Within r2SCAN meta-GGA, Hf diffusion along the coincidence interface between Rh (111) and the O-terminated (0001) face of α-quartz SiO2 (commensurate 13:4 interface supercell, rotated 13.9°, SiO2 strained -1.5%/-1.5%) (remark: this method missed its lab check; an idealized interface; metastable, as the host can rebuild around the defect) is found to have a vacancy-mediated migration barrier of substitutional Hf on Rh sites along [-101], as an Hf–vacancy pair of 2.20 eV, a vacancy-mediated migration barrier of substitutional Hf on Rh sites along [1-21], as an Hf–vacancy pair of 2.20 eV, an energy barrier for Hf interstitial or interstitialcy migration along [-101] of 2.17 eV and an energy barrier for Hf interstitial or interstitialcy migration along [1-21] of 2.17 eV.